First-principles data

DFT-r2SCAN gives the (110) surface of Sc4Rh5In [P4/mmm] (9.1 Å film) a surface energy of 1.66 J/m2. PET-MAD-S 1.6 (machine-learned potential) predicts that the (11-20) facet of Zr2PbC [P63/mmc] (5.1 Å thick film) has a surface energy of 1.90 J/m2. DFT (LDA) gives the (101) facet of Rb2TeCl6 [I4/m] (5.9 Å thick film) (remark: doubtful: it includes the strain energy of another functional's geometry) a surface energy of 0.17 J/m2. DFT-PBEsol gives the (010) facet of In3AlN2As2 [Cm] (9.1 Å thick film) a surface energy of 0.36 J/m2. DFT-HSE06 predicts that the (100) facet of ZrNi2Cu [I4/mmm] (7.6 Å thick film) (remark: doubtful: it includes the strain energy of another functional's geometry) has a surface energy of 2.11 J/m2. PET-OMat-S (machine-learned potential) gives the (010) facet of Co5Pt6Cu [Cmmm] (5.7 Å thick film) a surface energy of 2.26 J/m2. DFT-r2SCAN gives the (001) facet of GaP [P42/mnm] (3.8 Å thick film) a surface energy of 0.69 J/m2. As measured, GaP (F-43m) has a surface energy of 0.94 J/m² ((110) face, fracture energy, fracture experiments). DFT-r2SCAN gives the (100) facet of GdTe2 [P4/nmm] (4.4 Å thick film) (remark: doubtful: it includes the strain energy of another functional's geometry) a surface energy of 0.38 J/m2. PET-MAD-S 1.6 (machine-learned potential) predicts that the (110) facet of La5Ag4Cu [P4/mmm] (10.4 Å thick film) has a surface energy of 0.77 J/m2. DFT-PBEsol gives the (001) facet of Ti2NbAl9 [Immm] (17.2 Å thick film) a surface energy of 1.99 J/m2. DFT-PBEsol predicts that the (110) facet of RuCuGa2 [P4/mmm] (4.4 Å thick film) has a surface energy of 1.42 J/m2. r²SCAN+SOC predicts that the (100) facet of GaAl2P2Sb [I-4m2] (4.0 Å thick film) has a surface energy of 0.62 J/m2.